{"compound": "MnTiVS₄", "space_group": "Cm", "method": "GGA-PBEsol", "mean density of states in a window of roughly ±0.2 eV centred on EF [states/eV per atom]": 0.523, "spin polarization near the Fermi level [%]": -9.07, "maximum site-projected spin moment [Bohr magnetons]": 1.220}
{"compound": "Ir5Sn7", "space_group": "I4mm", "system": "Ru substituting for Ir (9-fold site), 1 in 15", "method": "r²SCAN", "mean density of states in a window of roughly ±0.4 eV centred on EF [states/eV per atom]": 0.379}
{"compound": "In₅N₂P₂Sb", "space_group": "I4̄m2", "method": "r²SCAN", "mean density of states in a window of roughly ±0.4 eV centred on EF [states/eV per atom]": 0.187}
{"compound": "PdSnF6", "space_group": "P-31c", "method": "r²SCAN", "lattice parameter a [Å]": 5.093, "unit-cell edge length c [Å]": 9.904}
{"compound": "WMoS₂Te₂", "space_group": "P2/m", "method": "rVV10", "remark": "doubtful: the gap is so narrow that the bands may be inverted", "conduction-band effective mass [mₑ]": 1.20}
{"compound": "Cd5Zn5S8Se2", "space_group": "Cm", "system": "Bi substituting for Se (site 2 of 2), 1 in 4", "method": "DD-r²SCANH", "calculated largest spacing between adjacent energy levels near the Fermi level [eV]": 0.636, "calculated energy gap between occupied and unoccupied states [eV]": 0.000}
{"compound": "Ba₂NiN₂", "space_group": "I4/mmm", "method": "r²SCAN+rVV10", "calculated band gap [eV]": 0.51}
{"compound": "Cs₃RbPd₂H₄", "space_group": "Amm2", "method": "r²SCAN", "cell volume per atom [A^3/atom]": 26.3}